Simulation summary

Within DFT (r2SCAN), Fe2Ge (space group I4/mmm) is found to have a reflectance at 450 nm of 51 %, a reflectance at 550 nm of 52 %, a reflectance at 633 nm of 55 % and a reflectance at 650 nm of 56 %.

ScIr<sub>5</sub>Ga<sub>4</sub> (space group P4/mmm, no. 123) was studied in DFT (r2SCAN), where its calculated band gap with SOC equals 0.00 eV.

beta-Ge<sub>3</sub>N<sub>4</sub> (space group P6<sub>3</sub>/m, no. 176) was studied in GW (G0W0 from r2SCAN), where its calculated direct gap E<sub>g</sub>^dir equals 4.02 eV, its quasiparticle weight at the valence band maximum equals 0.78, its quasiparticle weight at the conduction band minimum equals 0.82, its calculated band gap with SOC equals 4.02 eV and its calculated smallest direct gap including spin–orbit coupling (SOC) equals 4.02 eV.

Within DFT (r2SCAN), HgFe(SCN)<sub>4</sub> (space group I-4, no. 82) is found to have an electron effective mass m* of 1.90 m_e.

Within DFT (r2SCAN), LaMgIn2Al (space group I-4m2) is found to have a mean atoms-in-molecules (AIM) charge on La of 1.39 e, a mean atoms-in-molecules (AIM) charge on Mg of 1.47 e, a mean atoms-in-molecules (AIM) charge on In of -1.56 e and a mean atoms-in-molecules (AIM) charge on Al of 0.27 e.

LaRh3Pt2 (space group P6/mmm) was studied in DFT (r2SCAN), where its ε<sub>1</sub> at 633 nm equals -12 and its imaginary part of the dielectric constant at a wavelength of 633 nm equals 22.

K2OsCOBr5 (space group Pnma) was studied in r2SCAN+rVV10, where its distance to the convex hull equals 0.0 meV per atom, its cohesive energy per atom equals 3.95 eV per atom, its mass density equals 4.31 g cm⁻³ and its formation energy with SOC equals -1.109 eV per atom.

Pd<sub>4</sub>Cu<sub>2</sub>Ag (space group R-3m, no. 166) was studied in DFT (r2SCAN), where its Im ε<sub>inter</sub> at ħω = 0.5 eV equals 48, its Im ε<sub>inter</sub> at ħω = 0.75 eV equals 35, its Im ε<sub>inter</sub> at ħω = 1 eV equals 30, its Im ε<sub>inter</sub> at ħω = 1.25 eV equals 25, its Im ε<sub>inter</sub> at ħω = 1.5 eV equals 22 and its Im ε<sub>inter</sub> at ħω = 2 eV equals 17.

Within r2SCAN+U shifted to the HSE06 gap, MnV<sub>3</sub>O<sub>9</sub> (space group C2/c, no. 15) is found to have a calculated onset–gap separation (E<sub>onset</sub> − E<sub>gap</sub>) of 0.03 eV, a direct-transition absorption onset at α = 10 × 10⁴ cm⁻¹ of 3.66 eV, an optical absorption coefficient for vertical transitions at a wavelength of 589 nm of 0.00 per μm and an ideal solar cell efficiency for a 0.5 μm thick absorber with direct absorption only of 8.1 %.

Within DFT (r2SCAN), U<sub>4</sub>TiO<sub>4</sub>Se<sub>4</sub> (space group C2/m, no. 12) is found to have an E<sub>f</sub> of -2.58 eV per atom.

SrAu6Si (space group R-3m) was studied in DFT (r2SCAN), where its shortest Au–Si distance equals 2.46 angstrom and its shortest Sr–Au distance equals 3.44 angstrom.

Within r2SCAN+rVV10, Rb<sub>3</sub>CeDy<sub>3</sub>Se<sub>8</sub> (space group R-3m, no. 166) is found to have a shortest Ce–Se distance of 2.86 angstrom, a shortest Dy–Se distance of 2.86 angstrom and a shortest Rb–Se distance of 3.42 angstrom.

Within DFT (r2SCAN), B2 TiPt (space group Pm-3m) is found to have a shortest Ti–Pt distance of 2.74 angstrom.

Within DFT (r2SCAN), Sr<sub>4</sub>MgNb<sub>3</sub>O<sub>12</sub> (space group Im-3m, no. 229) is found to have an electric field gradient V<sub>zz</sub> at Sr of -2.08 ×10²¹ V/m², an EFG asymmetry parameter η at the Sr site of 0.00, a Sr NQCC (absolute value) of 15.4 MHz, a highest Sr NQR frequency of 2.56 MHz, an electric field gradient V<sub>zz</sub> at Mg of 0.00 ×10²¹ V/m² and an electric field gradient V<sub>zz</sub> at Nb of -11.5 ×10²¹ V/m².

Ba<sub>6</sub>P<sub>3</sub>O (space group Cmc2<sub>1</sub>, no. 36) was studied in r2SCAN+rVV10, where its mean atoms-in-molecules (AIM) charge on Ba equals 1.25 e, its mean atoms-in-molecules (AIM) charge on P equals -1.97 e and its mean atoms-in-molecules (AIM) charge on O equals -1.47 e.

Within DFT (r2SCAN), La<sub>2</sub>Y<sub>3</sub>Co (space group P-1, no. 2) is found to have an E<sub>f</sub> of 0.04 eV per atom.

ScAgSn (space group F-43m, no. 216) was studied in hybrid DFT (HSE06), where its calculated band gap with SOC equals 0.00 eV.

Sc<sub>4</sub>SiCSb (space group Cmcm, no. 63) was studied in DFT (r2SCAN), where its G-modulus equals 56.1 GPa, its Young's modulus (Y) equals 140 GPa, its ν equals 0.25, its mass density equals 4.08 g cm⁻³, its bulk modulus of elasticity equals 91.7 GPa and its elastic anisotropy (universal index) equals 0.78.

Within r2SCAN+rVV10, C<sub>11</sub>H<sub>15</sub>N<sub>3</sub>O<sub>6</sub>S (space group P2<sub>1</sub>, no. 4) is found to have a number of electrons in occupied 2p states per N atom of 3.7, a band center ε_2p − E<sub>VBM</sub> of occupied N states of -5.35 eV, a number of electrons in occupied 3p states per S atom of 1.7 and a band center ε_3p − E<sub>VBM</sub> of occupied S states of -7.31 eV.

Within DFT (r2SCAN), Hf<sub>3</sub>Zr<sub>2</sub>Al (space group Cmmm, no. 65) is found to have an Al NQCC (absolute value) of 2.41 MHz and a highest Al NQR frequency of 0.706 MHz.

Within r2SCAN+U, CsAcW<sub>2</sub>O<sub>7</sub> (space group P4/mmm, no. 123) is found to have a distance to the convex hull of 28 meV per atom and a mass density of 8.07 g cm⁻³.

Within DFT (r2SCAN), NiSn<sub>2</sub> (space group P-1, no. 2) is found to have a number of electrons in occupied 3d states per Ni atom of 8.9, a DOS-weighted average of E − E<sub>F</sub> over occupied Ni 3d states of -2.09 eV, a number of electrons in occupied 5s states per Sn atom of 1.6, a DOS-weighted average of E − E<sub>F</sub> over occupied Sn 5s states of -7.16 eV, a number of electrons in occupied 5p states per Sn atom of 2.5 and a DOS-weighted average of E − E<sub>F</sub> over occupied Sn 5p states of -3.55 eV.

Mg<sub>4</sub>CdSe<sub>5</sub> (space group P3m1, no. 156) was studied in r2SCAN+rVV10, where its basal-plane hole effective mass equals 0.74 m_e.

Li3HoBi2S6 (space group C2/m) was studied in DFT (r2SCAN), where its energy separation between the two highest valence bands equals 0.72 eV.